Computed values

- ZrTi3N4 in Pm-3m, (210) surface, ending in Ti2N2 over ZrTiN2: r²SCAN work function 2.79 eV
- half-Heusler YPtSb, (100) slab, top layer Pt, then YSb: r²SCAN work function 3.81 eV
- La2RhCuZn4 in Amm2, (100) surface, ending in half a plane of Zn over LaCu: r²SCAN work function 3.47 eV
- Sc3Rh4Zn in No. 166, (11-20) slab, top layer Sc3Rh4Zn, then Sc3Rh4Zn: r²SCAN work function 4.10 eV
- Ni5Pt3 in Cmmm, (110) surface, ending in 2 Ni over NiPt: r²SCAN work function 4.36 eV
- TaNiB in No. 63, (100) slab, top layer TaNiB, then TaNiB: r²SCAN work function 4.59 eV
- pyrite-type PbO2 in Pa-3, (311) surface, ending in O over Pb2O2: r²SCAN work function 6.64 eV
- Zr5Sn2C3 in No. 166, (01-12) slab, top layer Sn, then Zr, Zr, C and ZrC: r²SCAN work function 3.68 eV